Calculated properties

compound  symmetry  case  theory  result
orthorhombic Ag3Bi  Pmmn  on the lattice of Ag3Sb  HSE06 hybrid DFT  lowest ω_opt(Γ) (< 0 if imaginary) 53.14 cm-1
VTe2  P-6m2  -  r2SCAN+rVV10  calculated E_gap 0.17 eV
trigonal NbMoSSe3  P3m1  -  DFT-LDA  average DOS within approximately ±0.2 eV of the Fermi level 0.475 states/eV per atom
AlSn3Cu2  Fmm2  -  DFT (PBEsol)  volume per atom 18.8 A^3/atom